Formula; Symmetry; Case; Theory; Remark; Result
bare GaN(10-10); -; ordered monolayer of the sulfonic acid C18H38O3S (R-SO3H → RSO3* + H*, R = octadecyl, H* on a surface anion), 3.04 molecules per nm², 1 per cell; r2SCAN+rVV10 on rev-vdW-DF2 geometries; not checked against measurements; ΔE_rxn per molecule (vs uncoated surface + gas, negative if favourable) -5.45 eV
tetragonal TiSrO3; -; gold-for-titanium substitution, spin magnetic moments of 1 and 0 μB in charge states -2 and -3, respectively; HISS; "one charge is never the lowest (negative U); depends on the cell's size; may include a distortion of the host itself; this method missed its lab check"; "(2-/3-) triple acceptor level above the valence band 2.88 eV; (2-/3-) triple acceptor level below the conduction band 1.17 eV"
alpha-Al2O3; R-3c; F on O's site next to N on O's site, charge +1, spin 1/2, about C1 symmetry, nucleus: Al with 5 O at 1.87 to 1.99 Å and 1 N at 1.93 Å, 1.93 Å from the atom with the most spin; PBEsol on HSE06 geometries; -; "aluminum-27 nuclear quadrupole coupling eQV_zz/h -3.66 MHz; atomic spin population (Voronoi partitioning) 0.005 electrons"
cubic Y2O3; -; nitrogen-for-oxygen substitution paired with a fluorine-for-oxygen substitution, charge +1, spin 1/2, about C1 symmetry, nucleus: O with 4 Y at 2.26 to 2.30 Å, 2.95 Å from the atom with the most spin; r2SCAN on HSE06 geometries; in a test radical the isotropic part was over 25% off the all-electron value; "a_iso(¹⁷O) -5.72 MHz; anisotropic part b of the ¹⁷O hyperfine interaction (A∥ = a_iso + 2b) -4.41 MHz"
bare Ir(111); -; band of the antisymmetric C-H stretch of CH3 bonded to Si (6 modes per cell) at the reacting site before the step Cl* + SiMe3* → SiMe3Cl (earlier: SiMe3Cl dissociates at its bond to Cl), 1.0 nm² cell; PBEsol; such values missed their lab check in r2SCAN+rVV10; intensity-weighted average harmonic wavenumber 2999 cm⁻¹
the reaction Rh(CH2CHCHCH2)(Cp)* → Rh(CH2CHCHCH)(Cp)* + H* on Rh(100); -; -; r2SCAN+rVV10//rev-vdW-DF2; "this method puts whole depositions too far uphill; an adsorbate's ring lies on the surface, and has nearly left its metal"; reaction energy E_rxn, non-interacting separate adsorbates -0.40 eV
bixbyite In2O3; Ia-3; Mg on In's site next to Ti on In's site, charge +1, spin 1/2, on the In site with 6 O at a mean 2.18 Å and the In site with 6 O at a mean 2.19 Å, about C1 symmetry, nucleus: In with 6 O at 2.15 to 2.32 Å, 3.65 Å from the atom with the most spin; PBEsol on HSE06 geometries; "a lower, rearranged state exists; the isotropic part lacks core polarization"; "Fermi contact hyperfine parameter a of ¹¹⁵In -23.3 MHz; axial hyperfine parameter b for indium-115 (with A∥ = a + 2b) -0.81 MHz"
O vacancy with added H near the amorphous HfO2/amorphous Al2O3 interface; -; 0.1 Å from interface 1 on the amorphous Al2O3 side; TASK; "one site in one model; the same calculation in HSE06 missed its lab check"; thermodynamic transition level ε(+1/-1) relative to the valence band maximum of amorphous HfO2 4.36 eV